At the HSE06 on r²SCAN geometries level, an O atom (bonded to 2 In and 2 Zn; 3.13 Å from the defect) at an O vacancy with one H 2.7 Å away (charge -1; as H on metal; the missing O was bonded to 2 In and 2 Zn; the metals nearest to the vacant site are In at 1.7 Å, Zn at 1.9 Å, In at 2.0 Å, Zn at 2.7 Å and Ga at 3.6 Å) in a-In–Ga–Zn–O with cation ratio In:Ga:Zn = 5:1:6 (remark: such values missed their lab check; a learned potential made the glass; it may ionize in a larger cell; metals trap two of the electrons, and in HSE06 such forms are almost never as stable as charge +1) shows a ¹⁷O C_Q of 2.10 MHz.